DFT results

1. Ca3IrIn3Ge2 (space group P-62m), (10-10) surface, 12.6 Å film: DFT (PBEsol) density of states within about 0.2 eV of the Fermi level 0.610 states/eV per atom
2. FeCo3Pt (space group P2_1/m), (010) face, 5.4 Å film: DFT (r2SCAN) density of states within about 0.2 eV of the Fermi level 0.757 states/eV per atom, spin polarisation near the Fermi level -70.36 %, largest spin moment on one atom 3.203 μB
3. Zr3RhPd2Al3 (space group P-62m), (10-10) surface, 12.4 Å film: hybrid DFT (HSE06) density of states within about 0.2 eV of the Fermi level 0.491 states/eV per atom
4. TaNbN (space group P21/m), (010) surface, 4.6 Å film: DFT (PBEsol) density of states within about 0.2 eV of the Fermi level 0.767 states/eV per atom
5. Sc5Sb4S (space group I4/mmm), (110) face, 11.4 Å film: DFT (LDA) density of states within about 0.2 eV of the Fermi level 0.288 states/eV per atom
6. SrHfB2C2 (space group P-3m1), (11-20) surface, 5.9 Å film: DFT (r2SCAN) density of states within about 0.2 eV of the Fermi level 0.341 states/eV per atom
7. VCoNi2Si5 (space group Imm2), (010) surface, 5.7 Å film: DFT (LDA) density of states within about 0.2 eV of the Fermi level 0.610 states/eV per atom
8. CoTi2S4 (space group C2/m), (001) face, 15.3 Å film: hybrid DFT (HSE06) density of states within about 0.2 eV of the Fermi level 0.382 states/eV per atom
9. CuSn2 (space group Pnma), (001) face, 5.9 Å film: DFT (PBEsol) density of states within about 0.2 eV of the Fermi level 0.443 states/eV per atom
10. La2PtPd2 (space group Immm): DFT (PBEsol) density of states within about 0.2 eV of the Fermi level 0.560 states/eV per atom, shear modulus (Hill average) 25.58 GPa, Young's modulus (Hill average) 70.58 GPa, Poisson's ratio (Hill average) 0.380, longitudinal speed of sound in a polycrystal 3.577 km/s, transverse speed of sound in a polycrystal 1.575 km/s
11. TiRh8, (110) film, about 11 Å thick ({100} on the underlying cubic axes), with Ru for the outermost Rh: HISS density of states within about 0.2 eV of the Fermi level 0.677 states/eV per atom
12. Ta2Nb2CN3 (space group P-3m1), (11-20) face, 4.6 Å film: DFT (PBEsol) density of states within about 0.2 eV of the Fermi level 0.644 states/eV per atom
13. Ca3Ni2Ga3 (space group C2/m), (010) face, 4.1 Å film: hybrid DFT (HSE06) (remark: doubtful) density of states within about 0.2 eV of the Fermi level 0.547 states/eV per atom
14. ZrNiSi (space group Imm2), (100) surface, 3.9 Å film: DFT (PBEsol) density of states within about 0.2 eV of the Fermi level 1.142 states/eV per atom
15. Fe4Pt3Ni (space group P4/mmm): DFT (PBEsol) density of states within about 0.2 eV of the Fermi level 0.699 states/eV per atom, spin polarisation near the Fermi level -43.32 %, shear modulus (Hill average) 108.8 GPa, Young's modulus (Hill average) 281.3 GPa, elastic constant C11 431.8 GPa, elastic constant C12 81.52 GPa
16. Ta4Mo3 (space group R3m), (11-20) face, 11.3 Å film: rev-vdW-DF2 density of states within about 0.2 eV of the Fermi level 0.845 states/eV per atom
17. Pd3NiCu2 (space group P4/mmm), (110) surface, 6.2 Å film: DFT (r2SCAN) density of states within about 0.2 eV of the Fermi level 0.580 states/eV per atom, spin polarisation near the Fermi level -49.27 %, largest spin moment on one atom 1.183 μB
18. HfGeTe (space group P4/nmm), (100) face, 7.7 Å film: SOGGA density of states within about 0.2 eV of the Fermi level 0.304 states/eV per atom
19. BaPdSn (space group P2_13), (001) face, 7.1 Å film: DFT (r2SCAN) density of states within about 0.2 eV of the Fermi level 0.740 states/eV per atom
20. Ti2TaBi (space group P4/mmm), (110) face, 9.8 Å film: DFT (r2SCAN) density of states within about 0.2 eV of the Fermi level 0.856 states/eV per atom
21. MoNi8 (space group I4/mmm), (100) face, 14.9 Å film: DFT (PBEsol) (remark: doubtful: the cells may be in different spin or electronic states, so their differences needn't come from the stated change) density of states within about 0.2 eV of the Fermi level 1.538 states/eV per atom
22. Ba2Cu3O5 (space group Immm), (010) face, 7.9 Å film: r2SCAN+rVV10 density of states within about 0.2 eV of the Fermi level 0.451 states/eV per atom
23. MgAgBi, film with its surfaces parallel to the (110) planes, about 12 Å thick, with Cu for the outermost Ag: hybrid DFT (HSE06) density of states within about 0.2 eV of the Fermi level 0.080 states/eV per atom
24. Zr4WZn3 (space group P4/mmm): hybrid DFT (HSE06) density of states within about 0.2 eV of the Fermi level 0.508 states/eV per atom